A Zn atom (bonded to 4 O; 2.64 Å from the defect) at interstitial H (charge -1; as a hydroxyl; nearest metals Zn at 2.6 Å, Zn at 2.7 Å, In at 2.7 Å, In at 2.9 Å and Zn at 3.4 Å) in InGaZnO₄ with an amorphous structure was studied in r²SCAN (remark: not checked against measurements; a learned potential made the glass; it may ionize in a larger cell; metals trap two of the electrons, and in HSE06 such forms are almost never as stable as charge +1; without the cell's charged background, about 0.2 eV higher per unit of positive charge; with the core hole its sign may differ), where its initial-state Zn 1s binding energy relative to the average for zinc in the defect-free film equals -0.11 eV and its change in the atom's initial-state Zn 1s binding energy on introducing the defect equals -0.07 eV.
A Zn atom (bonded to 4 O; to 3 O without the defect; 3.78 Å from the defect) at an O vacancy (charge 0; the missing O was bonded to 4 Zn; nearest metals Zn at 1.5 Å, Zn at 1.6 Å, Zn at 2.3 Å, Zn at 2.4 Å and Zn at 3.6 Å) in amorphous Ga-Zn oxide (Ga:Zn = 1:5) was studied in r²SCAN (remark: not checked against measurements; a learned potential made the glass; with the core hole its sign may differ), where its initial-state Zn 1s binding energy relative to the average for zinc in the defect-free film equals 0.39 eV and its change in the atom's initial-state Zn 1s binding energy on introducing the defect equals -0.15 eV.
Within r²SCAN, a Zn atom (bonded to 4 O; 2.71 Å from the defect) at an O vacancy (charge 0; the missing O was bonded to 3 In and 1 Zn; nearest metals In at 1.7 Å, In at 1.8 Å, In at 2.7 Å, Zn at 2.7 Å and In at 3.6 Å) in In-Ga-Zn oxide (amorphous, 5:1:3 metal atomic ratio) (remark: not checked against measurements; a learned potential made the glass; with the core hole its sign may differ) is found to have an initial-state Zn 1s binding energy relative to the average for zinc in the defect-free film of 0.18 eV and a change in the atom's initial-state Zn 1s binding energy on introducing the defect of 0.24 eV.
Within r²SCAN, a Zn atom (bonded to 4 O; 3.14 Å from the defect) at interstitial H (charge +1; as a hydroxyl; nearest metals Zn at 2.3 Å, Ga at 2.5 Å, Zn at 2.5 Å, In at 2.6 Å and Zn at 2.9 Å) in In-Ga-Zn oxide (amorphous, 1:1:4 metal atomic ratio) (remark: not checked against measurements; a learned potential made the glass; includes a lasting rearrangement of the glass; without the cell's charged background, about 0.2 eV higher per unit of positive charge; with the core hole its sign may differ) is found to have an initial-state Zn 1s binding energy relative to the average for zinc in the defect-free film of -0.27 eV and a change in the atom's initial-state Zn 1s binding energy on introducing the defect of 0.25 eV.
A Zn atom (bonded to 4 O; 3.79 Å from the defect) at interstitial H (charge -1; as a hydroxyl; nearest metals Zn at 2.5 Å, Zn at 2.6 Å, Ga at 2.9 Å, In at 3.4 Å and Ga at 3.5 Å) in In-Ga-Zn oxide (amorphous, 1:1:2 metal atomic ratio) was studied in r²SCAN (remark: not checked against measurements; a learned potential made the glass; metals trap two of the electrons, and in HSE06 such forms are almost never as stable as charge +1; without the cell's charged background, about 0.2 eV higher per unit of positive charge; with the core hole its sign may differ), where its initial-state Zn 1s binding energy relative to the average for zinc in the defect-free film equals -0.42 eV and its change in the atom's initial-state Zn 1s binding energy on introducing the defect equals 0.10 eV.
Within r²SCAN, a Zn atom (bonded to 4 O; 3.38 Å from the defect) at interstitial H (charge -1; as a hydroxyl; nearest metals Zn at 2.5 Å, Zn at 2.6 Å, Zn at 2.7 Å, Ga at 2.8 Å and Ga at 2.8 Å) in In-Ga-Zn oxide (amorphous, 1:3:6 metal atomic ratio) (remark: not checked against measurements; a learned potential made the glass; metals trap two of the electrons, and in HSE06 such forms are almost never as stable as charge +1; without the cell's charged background, about 0.2 eV higher per unit of positive charge; with the core hole its sign may differ) is found to have an initial-state Zn 1s binding energy relative to the average for zinc in the defect-free film of -0.20 eV and a change in the atom's initial-state Zn 1s binding energy on introducing the defect of 0.04 eV.
Within r²SCAN, a Zn atom (bonded to 4 O; to 5 O without the defect; 2.28 Å from the defect) at an O vacancy holding two H (charge +2; as one H on metal and a hydroxyl; the missing O was bonded to 3 In and 1 Zn; nearest metals Zn at 1.9 Å, In at 2.2 Å, In at 2.2 Å, In at 2.7 Å and Zn at 3.3 Å) in non-crystalline In-Zn oxide of metal composition In:Zn = 1:1 (remark: not checked against measurements; a learned potential made the glass; the structure isn't a minimum in HSE06; without the cell's charged background, about 0.2 eV higher per unit of positive charge; with the core hole its sign may differ) is found to have an initial-state Zn 1s binding energy relative to the average for zinc in the defect-free film of 0.12 eV and a change in the atom's initial-state Zn 1s binding energy on introducing the defect of 0.40 eV.
A Zn atom (bonded to 5 O; 3.71 Å from the defect) at an O vacancy holding one H (charge -1; as H on metal; the missing O was bonded to 1 In, 1 Ga and 1 Zn; nearest metals In at 1.7 Å, In at 2.0 Å, In at 2.3 Å, Zn at 2.3 Å and Zn at 3.7 Å) in In-Ga-Zn oxide (amorphous, 5:1:6 metal atomic ratio) was studied in r²SCAN (remark: not checked against measurements; a learned potential made the glass; the structure isn't a minimum in HSE06; metals trap two of the electrons, and in HSE06 such forms are almost never as stable as charge +1; without the cell's charged background, about 0.2 eV higher per unit of positive charge; with the core hole its sign may differ), where its initial-state Zn 1s binding energy relative to the average for zinc in the defect-free film equals 0.00 eV and its change in the atom's initial-state Zn 1s binding energy on introducing the defect equals 0.06 eV.
A Zn atom (bonded to 4 O; 3.53 Å from the defect) at an O vacancy holding two H (charge 0; as two H on metals; the missing O was bonded to 1 In and 3 Zn; nearest metals Zn at 2.0 Å, Zn at 2.1 Å, In at 2.4 Å, Zn at 2.6 Å and Zn at 2.6 Å) in non-crystalline In-Zn oxide of metal composition In:Zn = 1:5 was studied in r²SCAN (remark: not checked against measurements; a learned potential made the glass; with the core hole its sign may differ), where its initial-state Zn 1s binding energy relative to the average for zinc in the defect-free film equals -0.16 eV and its change in the atom's initial-state Zn 1s binding energy on introducing the defect equals 0.12 eV.
Within r²SCAN, a Zn atom (bonded to 4 O; 3.72 Å from the defect) at an O vacancy (charge +2; the missing O was bonded to 3 In; nearest metals In at 2.2 Å, In at 2.9 Å, In at 3.0 Å, Zn at 3.1 Å and Ga at 3.6 Å) in In-Ga-Zn oxide (amorphous, 2:1:2 metal atomic ratio) (remark: not checked against measurements; a learned potential made the glass; without the cell's charged background, about 0.2 eV higher per unit of positive charge; with the core hole its sign may differ) is found to have an initial-state Zn 1s binding energy relative to the average for zinc in the defect-free film of -0.16 eV and a change in the atom's initial-state Zn 1s binding energy on introducing the defect of 0.25 eV.